First-principles data

Task: estimate the DFT (r2SCAN) result for interstitial F at the NiAl(110)/N-terminated wurtzite AlN(000-1) coincidence interface (most favorable segregation site, 1 solute per 0.93 nm², supercell with 8:11 surface cells, rotation angle 12.4°, in-plane strains in AlN of 3.7% and -2.7%) (remark: an idealized interface, with no sites tried inside the AlN).
Answer: d_min(F-Al) at the F solute 1.83 Å, d_min(F-N) at the F solute 2.50 Å, net Bader charge of the F solute -1.00 e and site volume of the F solute from Voronoi tessellation 14.4 Å³